{"formula": "BaW4B4", "sg": "C2/m", "xc": "r2SCAN meta-GGA", "bulk modulus [GPa]": 70}
{"formula": "HgMn3O7", "sg": "P-1", "xc": "r²SCAN+U", "bulk modulus [GPa]": 96}
{"formula": "Ti2CuAu2", "sg": "I4/mmm", "xc": "r2SCAN meta-GGA", "bulk modulus [GPa]": 154}
{"formula": "Y8Ir24B5", "sg": "Pm-3m", "xc": "r2SCAN meta-GGA", "bulk modulus [GPa]": 238}
{"formula": "Mg3WN4", "sg": "Pnma", "xc": "r²SCAN+rVV10", "bulk modulus [GPa]": 119}
{"formula": "HfTiTc2", "sg": "Fm-3m", "xc": "r2SCAN meta-GGA", "bulk modulus [GPa]": 205}
{"formula": "Zr4O2N3", "sg": "R-3m", "xc": "r2SCAN meta-GGA", "bulk modulus [GPa]": 165}
{"formula": "Li2Mg(CO3)2·2H2O", "sg": "P21/c", "xc": "r²SCAN+rVV10", "bulk modulus [GPa]": 59}
{"formula": "La4PoTe5", "sg": "Pmc21", "xc": "r²SCAN+rVV10", "bulk modulus [GPa]": 50}
{"formula": "Mg3Ni4P4", "sg": "Immm", "xc": "r2SCAN meta-GGA", "bulk modulus [GPa]": 139}
{"formula": "Ti2FeCo3Ge2", "sg": "Pn-3m", "xc": "r2SCAN meta-GGA", "bulk modulus [GPa]": 189}
{"formula": "Si3As", "sg": "P-3m1", "xc": "r²SCAN+rVV10", "bulk modulus [GPa]": 51}
{"formula": "Ti4C3Cl", "sg": "P63/mmc", "xc": "r2SCAN meta-GGA", "bulk modulus [GPa]": 166}
{"formula": "Tl3CdICl4", "sg": "C2/m", "xc": "r²SCAN+rVV10", "bulk modulus [GPa]": 13}
{"formula": "LiScU2O4Cl8", "sg": "C2/m", "xc": "r²SCAN+rVV10", "bulk modulus [GPa]": 22}
{"formula": "CuGeSbTe", "sg": "P-421m", "xc": "r²SCAN+rVV10", "bulk modulus [GPa]": 58}
{"formula": "Hf5BN3", "sg": "P3m1", "xc": "r2SCAN meta-GGA", "bulk modulus [GPa]": 218}
{"formula": "RbBa2HfTaO7", "sg": "P4/mmm", "xc": "r2SCAN meta-GGA", "bulk modulus [GPa]": 107}
{"formula": "La3CTe", "sg": "Pm-3m", "xc": "r²SCAN+rVV10", "bulk modulus [GPa]": 67}
{"formula": "Zr36Ni11BiN12", "sg": "Pmm2", "xc": "r2SCAN meta-GGA", "bulk modulus [GPa]": 161}
{"formula": "Ti3Ir2AlB4", "sg": "P63/mmc", "xc": "r2SCAN meta-GGA", "bulk modulus [GPa]": 238}
{"formula": "Ga7AlO12", "sg": "R-3", "xc": "r²SCAN+rVV10", "bulk modulus [GPa]": 242}
{"formula": "MgAu2HfO4", "sg": "C2/c", "xc": "r2SCAN meta-GGA", "bulk modulus [GPa]": 137}
{"formula": "Y2ScSi2", "sg": "P4/mbm", "xc": "r2SCAN meta-GGA", "bulk modulus [GPa]": 86}